At the RPBE on rescaled r²SCAN geometries level, a free-standing 0.68 nm thick (110) film of Ir (space group Fm-3m) (5 atomic layers, with 9.5 N atoms/nm² adsorbed in an ordered layer on the top face) (remark: not checked against measurements) shows a surface binding energy per adsorbed N atom with respect to ½ N2 (negative if favourable, not ZPE-corrected) of 0.91 eV.